Simulation summary

* LiYAuAl (F-43m, no. 216): PET-OMat-S (machine-learned potential) shear modulus (VRH average) 38.58 GPa, Hill Young's modulus EH 100.1 GPa, elastic stiffness c11 123.7 GPa, elastic stiffness c12 61.65 GPa, elastic stiffness c44 44.62 GPa, Poisson's ratio from the Hill-averaged bulk and shear moduli 0.297
* Ti5VNiPd (Pmm2, no. 25), biaxially strained by +4.5% in the (100) plane, cell otherwise fixed: DFT (PBEsol) min. optical phonon freq. at Γ (imag. as negative) 122.0 cm⁻¹
* TaWMo2S8 (P3m1, no. 156), ε_biax = +1% in the (0001) plane: HISS DOS near EF (about ±0.4 eV) 0.149 states/eV per atom
* ordered Sn0.4Si0.6 (Imm2, no. 44), P = 6 GPa: hybrid DFT (HSE06) DOS near EF (about ±0.2 eV) 0.029 states/eV per atom
* Hf2Ir (I4/mcm, no. 140): GAM formation enthalpy -0.5 eV per atom
* RhZnAl4 (I41/amd, no. 141): DFT (r2SCAN) formation enthalpy -0.4 eV per atom
* KNaAg2C4N4 (P2/m, no. 10), P = 4 GPa: PET-OMat-S (machine-learned potential) V/N 17 Å3/atom
* Zn4SSe2Te (Amm2, no. 38): DFT (r2SCAN) V/N 23 Å3/atom
* MgHfSb (P4/nmm, no. 129): hybrid DFT (HSE06) V/N 23 Å3/atom
* ordered NiGa0.5Al0.5 (P4/mmm, no. 123): DFT (PBEsol) ρλ perpendicular to the c-axis 7.091 10⁻¹⁶ Ω m², ρ × λ parallel to the c axis 7.608 10⁻¹⁶ Ω m²
* NaLi2BrI2 (I4/mmm): AM05 (remark: doubtful: it includes the strain energy of another functional's geometry) Na3BrI2–Li3BrI2 mixing energy (I4/mmm endmembers as reference) 6.295 meV per atom
* Ti2WNbC4 (P4mm): DFT (LDA) (remark: doubtful: it includes the strain energy of another functional's geometry) formation enthalpy -0.7 eV per atom
* MnGa2S2Se2 (P1, no. 1): hybrid DFT (HSE06) min. optical phonon freq. at Γ (imag. as negative) 85.19 cm⁻¹
* Na3InI2Cl4 (P-1), +3% biaxial strain in the (001) plane, other dimensions held: GLLB-SC computed minimum vertical band gap 3.868 eV
* Ti3Rh2CoAl3 (P-62m, no. 189): optB88-vdW computed energy band gap 0.0 eV
* YBiOS2 (Ima2): DFT (PBEsol) V/N 20 Å3/atom
* SrHg3Ga (I4mm, no. 107), +0.75% [100] uniaxial strain: DFT (PBEsol) (remark: without LO-TO splitting) highest Γ-point phonon frequency 180 cm⁻¹
* InVO4 (indium vanadate) (Pnc2, no. 30): LDA (VWN) computed energy band gap 2.2 eV
* CdZn3Se3Te (R3m, no. 160): vdW-DF2 elastic stiffness c33 69.58 GPa, elastic stiffness c44 14.40 GPa, Poisson's ratio from the Hill-averaged bulk and shear moduli 0.314, longitudinal sound velocity vl (polycrystalline) 3.642 km s⁻¹, speed of sound (shear waves, polycrystal) 1.896 km s⁻¹, Debye temperature (elastic) 205.0 K
* SiS2 (silicon disulfide) (Pnnm, no. 58): PET-MAD-S 1.6 (machine-learned potential) min. optical phonon freq. at Γ (imag. as negative) -176.2 cm⁻¹
* Sc2O2S (scandium oxysulfide) (P-3m1, no. 164): hybrid DFT (HSE06) computed minimum vertical band gap 3.947 eV
* BaNbO3 (Cmmm, no. 65), in the unit cell of SrNbO3: hybrid DFT (HSE06) computed energy band gap 0.0 eV
* BaSe2S (Cc, no. 9): DFT (r2SCAN) (remark: doubtful: it relaxed to a cell whose proportions differ from the given one's by over 8%) V/N 34 Å3/atom
* AlLa2 (P4/mmm): DFT (r2SCAN) ρ 5.459 g/cm^3, average nearest-neighbour interatomic distance 3.351 Å, unit cell dimension a 3.746 Å, c 13.21 Å, mean Al-site bond distance (CN = 12) 3.443 Å
* Pb2VO4 (I4/mmm, no. 139): SevenNet-l3i5 (machine-learned potential) V/N 14 Å3/atom
* Na2InGaTe4 (I-42m): DFT (LDA) (remark: without LO-TO splitting) highest Γ-point phonon frequency 223 cm⁻¹
* Hf2Ta3NbN6 (P-6m2, no. 187): PET-OMAD-S (machine-learned potential) bulk modulus B0 284 GPa
* Sr2TaNO3 (Cmcm, no. 63): OFR2 formation enthalpy -2.7 eV per atom
* CaCd2Ag2 (I4/mmm, no. 139): DFT (PBEsol) computed energy band gap 0.0 eV
* Nb2Ti3Ir (R-3m, no. 166): hybrid DFT (HSE06) min. optical phonon freq. at Γ (imag. as negative) 91.78 cm⁻¹
* ordered ScMg0.5Zn0.5 (P4/mmm, no. 123): DFT (PBEsol) DOS near EF (about ±0.2 eV) 1.020 states/eV per atom, shear modulus (VRH average) 32.77 GPa, Hill Young's modulus EH 83.36 GPa, elastic stiffness c11 96.17 GPa, elastic stiffness c12 40.47 GPa, elastic stiffness c13 53.54 GPa
* Mo4Rh3Pt (Cmm2, no. 35): hybrid DFT (HSE06) computed energy band gap 0.0 eV